First-principles data

bare Mo(110), reaction Hf(NMe2)4 → C8H23HfN4* + H* (by C-H scission; Hf(NMe2)4 = tetrakis(dimethylamido)hafnium) at a full inhibitor layer of acetic acid (bound by AcOH → C2H3O* + O* + ½ H2; 3.9 per nm²), less one molecule per cell,, 1.54 nm² cell by r2SCAN+rVV10 (remark: an unconfirmed saddle) → Bader charge on the reacting Mo atom in the transition state 0.43 e, Bader charge on the reacting C atom in the transition state 0.15 e, Bader charge on the reacting H atom in the transition state -0.20 e